an O vacancy with added H near the interface of amorphous Al2O3 on amorphous SiO2, 0.6 Å into the amorphous Al2O3 from interface 1
functional: HSE06
remark: one site in one model; shallow levels aren't counted; the passivant doesn't stay bonded at the defect; includes a wider rearrangement of the stack; its depth differs with its charge
stable charge state at the VBM of amorphous Al2O3: 3 e
q(EF = E_CBM), a-Al2O3: -1 e